RPBE predicts that TiGe2O6(001) surface (C2, #5) (17.3 Å slab) has a VBM depth below vacuum of 8.20 eV.
PBEsol gives VMoNi4 (C2/m) (remark: doubtful: it includes the strain energy of another functional's geometry) an E_form of -0.18 eV per atom.
HSE06 gives ordered Li4Si0.5Ge0.5O4 (Amm2, #38) (remark: doubtful: it includes the strain energy of another functional's geometry) a ΔH_mix relative to Li4GeO4 (Cmcm) and Li4SiO4 (Cmcm) of 1.877 meV/atom.
r2SCAN+D3(BJ) gives Sr2N(11-20) surface (R-3m, #166) (7.6 Å slab) (remark: doubtful: it includes the strain energy of another functional's geometry) a surface energy σ of 0.72 J m-2.